| formula | space group | case | functional | remark | result |
|---|---|---|---|---|---|
| CuAu-I Ga$_{0.5}$Al$_{0.5}$As | - | molybdenum-for-aluminum substitution, chemically ordered alloy | r2SCAN meta-GGA | - | nearest-neighbour distance d$_{NN}$ of Mo (neighbour: As), charge +1 2.48 angstrom; off-center distance of the Mo dopant, charge state +1 0.03 angstrom; nearest-neighbour distance d$_{NN}$ of Mo (neighbour: As), charge -1 2.44 angstrom; off-center distance of the Mo dopant, charge state -1 0.01 angstrom |
| zinc-blende GaAs | F-43m | Mo on Ga's site | r2SCAN meta-GGA | this charge state isn't settled | nearest-neighbour distance d$_{NN}$ of Mo (neighbour: As), charge 0 2.49 angstrom; off-center distance of the Mo dopant, charge state 0 0.06 angstrom |